Crystal	Space group	System	Method	Result	observed
TlBr (thallium bromide)	F-43m, No. 216	-	r2SCAN	direction-averaged hole mass mh (harmonic mean) 1.413 mₑ	TlBr (cubic, Pm-3m): hole mass = 0.7 m_e (polaron)
Sc3SbTe6	R3m, No. 160	-	rev-vdW-DF2	E_form -0.9 eV per atom	-
CuAlC2O6	R-3, No. 148	-	revPBE	effective mass of electrons 1.21 mₑ	-
SrAg4PbO4 (strontium silver lead oxide)	C2, No. 5	-	MACE-MPA-0 (machine-learned potential)	E_form -1.0 eV per atom	-
ordered Hg0.5Zn0.5S	P3m1, No. 156	biaxial ε∥ = +1.6%, (0001) plane	PET-OMAD-S+D3(BJ) (machine-learned potential)	V/N 22 Å^3/atom	-
CoPt4Pd3Si8	Pm	+1.2% uniaxial strain along [100]	r2SCAN	unit-cell parameter a 5.586 Å; length of lattice vector b 3.494 Å; c-axis lattice parameter 11.95 Å; ρ 9.850 g cm⁻³; mean NN distance 2.385 Å; d_min(Si–first shell) 2.307 Å	-
VSn2NbSe8 (vanadium tin niobium selenide)	P2/m, No. 10	-	LDA	net magnetic moment μ 0.1 μB per atom	-
Pb2GaSbO6	P4/mmm, No. 123	under biaxial strain of +2% in the (100) plane, other dimensions fixed	PET-OMAD-S (machine-learned potential)	ΔE vs. the undeformed cell 10.38 meV per atom; mean biaxial stress (tension positive) 6.235 GPa	-